- Sc2ZrNiAu2Al3 (space group Amm2), (010) surface, 18.7 Å film: r2SCAN work function 3.80 eV
- MnW₂B₂ (space group P4/mbm), neutral O interstitial (Oᵢ), supercell size: 30 atoms: PBEsol+DMFT (remark: not the ground state) largest lasting moment of a d shell in the paramagnet 1.725 μB, largest instantaneous moment of a d shell 2.409 μB
- VCuGa2 (space group P4/mmm), neutral V-on-Cu antisite, 32-atom cell: TASK density of states within about 0.4 eV of the Fermi level 0.352 states/eV per atom
- NaPSe₃ (space group C2/m), (010) facet, 7.7 Å thick layer: r2SCAN electron affinity 3.29 eV
- Au₅Ta (space group P4/mmm), neutral Au-site vacancy (V_Au) (site 3 of 3), 24-atom cell, Au-rich growth conditions: r2SCAN formation energy 1.73 eV
- Au₂Mg₂Ca (space group P4/mmm), neutral Ca-site vacancy (V_Ca), supercell size: 30 atoms: r²SCAN+SOC density of states within about 0.4 eV of the Fermi level 0.405 states/eV per atom
- MoTiSiGe (space group Pmm2), Bi substituting for Ge (Bi_Ge), 1 out of 8: PBEsol substitution energy 1.75 eV
- ordered In₀.₅Ga₀.₅P₀.₇₅As₀.₂₅, slab model of the (112̄0) surface, roughly 10 angstroms thick, using the ordered phase's crystallographic axes: HISS electron affinity 3.53 eV
- Zn₂Pt₇ (space group P3̄1m): HSE06 volume 14.8 Å³/atom
- CoFeSb₄ (space group P2/m), neutral Fe antisite on the Sb site (Fe_Sb) (next to 2 Co and 1 Fe), supercell size: 24 atoms: r2SCAN density of states within about 0.4 eV of the Fermi level 0.448 states/eV per atom, spin polarisation near the Fermi level -22.12 %, net spin moment of the cell 8.649 μB, largest spin moment on one atom 3.184 μB
- Al₂Au₂Zr, slab model of the (100) surface, around 8 angstroms thick, outermost aluminum swapped out for tin: PBEsol calculated band gap 0.00 eV
- PdRbCsSe₂ (space group Imm2): r²SCAN+SOC (remark: doubtful: it includes the strain energy of another functional's geometry) formation energy -1.05 eV/atom
- Ru₂NbZr (space group P4/mmm), Ti substituting for Zr (Ti_Zr), 1 out of 8: BEEF-vdW (remark: doubtful: it includes the strain energy of another functional's geometry) substitution energy -0.06 eV
- beta-aluminum titanate (space group Cmcm), Te substituting for Al (Te_Al), 1 out of 12: r2SCAN calculated widest gap near the Fermi level 2.007 eV, calculated gap between filled and empty levels 0.176 eV
- ZnAl₂Ba₁₂ (space group I4/m): optB88-vdW (remark: doubtful: it includes the strain energy of another functional's geometry) formation energy -0.04 eV/atom
- ordered ZnSn₀.₅Si₀.₅N₂ (space group Pmn2₁), Bi substituting for Si (Bi_Si), 1 out of 4: SevenNet-0 (machine-learned potential) substitution energy 5.67 eV